[r²SCAN+U+rVV10] CsTlMn2Cl6 (C2/c): formation energy = -1.62 eV/atom
[r2SCAN] La4Cu2O (I4/mmm): formation energy = -0.93 eV/atom
[r2SCAN] V2MoRh3 (P4/mmm): formation energy = -0.33 eV/atom
[r2SCAN] orthorhombic Y2Pd5Ga4 (Fmmm): formation energy = -0.75 eV/atom
[r2SCAN] cubic AuIr2S4 (Fd-3m): formation energy = -0.39 eV/atom
[r2SCAN] hexagonal Ti3N2S (P63/mmc): formation energy = -1.77 eV/atom
[r2SCAN] SrCu2S2 (Fddd): formation energy = -1.04 eV/atom
[r²SCAN+rVV10] LiTlHg2Br6 (C2/c): formation energy = -0.79 eV/atom
[r2SCAN] trigonal InGeIrO6 (P-31c): formation energy = -1.41 eV/atom
[r²SCAN+rVV10] monoclinic Rb2HoYSe4 (P2/m): formation energy = -2.04 eV/atom
[r2SCAN] orthorhombic Y2FeCoAl4 (Amm2): formation energy = -0.41 eV/atom
[r2SCAN] scheelite-type LaAsO4: formation energy = -2.60 eV/atom [experiment: LaAsO4 (P21/c): formation enthalpy = -1556.9 kJ/mol, or -2.6894 eV/atom (298 K)]
[r²SCAN+U] triclinic V2O3F2 (P-1): formation energy = -2.66 eV/atom
[r²SCAN+rVV10] orthorhombic TlEuBr3 (Cmcm): formation energy = -1.76 eV/atom
[r2SCAN] tetragonal Zr2Pd2Bi (P4/mbm): formation energy = -0.57 eV/atom
[r2SCAN] Sr8Rh2P (C2/m): formation energy = -0.34 eV/atom
[r2SCAN] monoclinic Sr3La2UN6 (C2/m): formation energy = -1.39 eV/atom
[r²SCAN+rVV10] monoclinic NaTl2PaSe4 (P2/m): formation energy = -1.14 eV/atom
[r²SCAN+rVV10] monoclinic InZr2Te4 (P2/m): formation energy = -0.86 eV/atom
[r²SCAN+rVV10] Tl3Bi2ScSe6 (C2/m): formation energy = -0.82 eV/atom
[r2SCAN] cubic MnFeRuAl (F-43m): formation energy = -0.27 eV/atom
[r²SCAN+rVV10] monoclinic Na3LuI6 (C2): formation energy = -1.49 eV/atom
[r²SCAN+U+rVV10] triclinic C4H14N2O10Te2V2 (P-1): formation energy = -0.91 eV/atom
[r²SCAN+rVV10] monoclinic Cs3SnSb3 (Cm): formation energy = -0.52 eV/atom